According to HSE06, a gallium-site vacancy in InGaZnO4 (space group P2/m) (Ga and Zn ordered in rows, charge 0, spin 1/2, about C1 symmetry) (remark: the state is in doubt) has a summed spin population Σρ(Ga) of 0.00 electrons, a summed spin population Σρ(In) of 0.01 electrons, a summed spin population Σρ(O) of 0.98 electrons and a summed spin population Σρ(Zn) of 0.01 electrons.
At the LAK level, MgZn2-type KAu2 (r2SCAN structure) shows an average Fermi velocity of 10.0 ×10⁵ m/s.
At the RPBE ΔSCF on r²SCAN+rVV10 geometries level, a Si atom (in C3H9Si; bonded to 3 C, and to N of the surface) of reacted SiMe3(NMe2) (split into C3H9Si (on N) and C2H6N (on Ta)) on clean, distorted cubic TaN(100) surface (coverage 0.65 per nm²) (remark: not checked against measurements; the thin slab distorts; the surface is metastable, as it has a lower form; the slab is probably too thin, so it may be 0.4 eV off; other products may be lower) shows a core-level Si 2p3/2 binding-energy shift (relative to Si bonded to N and 3 C in gaseous SiMe3(NMe2), after adding the adsorbate-free surface's work function) of -1.23 eV.
At the LDA on r²SCAN+rVV10 geometries level, a 180° domain wall on the (010) plane of Pca2_1 Hf0.5Zr0.5O2 (with the tetragonal pattern reversed and the polar layers in register, which is locally Pbca, cations ordered in planes that alternate along c, at -1% biaxial strain across the polar axis) (remark: not checked against measurements) shows an areal energy density of the domain wall of -48.5 mJ/m² and an Eb for whole-wall migration by one step, oxygen staying within its cation tetrahedron of 464.2 mJ/m².
According to r2SCAN, an O atom (bonded to 3 Al at 1.75 to 1.90 Å; 5.4 Å into the amorphous Al2O3 from the electrode's outer plane) in a stack of amorphous Al2O3 between TiN(001) electrodes (remark: one small model of the interface; the stack has a lower, rebuilt form) has a ground-state QTAIM charge of O of -1.73 e.
At the r2SCAN level, an O atom (neighbours Zn at 1.94 Å (which has 4 O), Zn at 1.94 Å (3 O), In at 2.28 Å (5 O), In at 2.35 Å (6 O); 2.55 Å from the defect) at an O vacancy (charge +1; the missing O was bonded to 4 Zn; nearest metals Zn at 1.9 Å, Zn at 1.9 Å, Zn at 2.0 Å, Zn at 2.4 Å and Zn at 3.4 Å) in amorphous In-Zn oxide (In:Zn = 1:2) (remark: not checked against measurements; a learned potential made the glass; it may ionize in a larger cell; this form is never the stable one in HSE06) shows an oxygen-17 isotropic hyperfine coupling (HFC) of -45.4 MHz, an oxygen-17 principal hyperfine parameter A of smallest magnitude of -36.6 MHz, a ¹⁷O HFC tensor principal value of intermediate magnitude of -36.6 MHz and an oxygen-17 principal hyperfine parameter A of largest magnitude of -63.1 MHz.
According to HSE06, a substitutional aluminum impurity at the hafnium site in HfO2 (space group Pca21) (charge +1, spin 1, about C1 symmetry) (remark: a lower, rearranged state exists; the electron may be partly the host's own) has a summed spin population Σρ(Al) of -0.02 electrons, a summed spin population Σρ(Hf) of -0.04 electrons and a summed spin population Σρ(O) of 2.06 electrons.
At the RPBE on r²SCAN geometries level, the I1 stacking fault on (0001) in Hf (space group P63/mmc) (under 2% compressive biaxial strain in the plane) (remark: not checked against measurements) shows a fault energy per unit area of 161 mJ/m².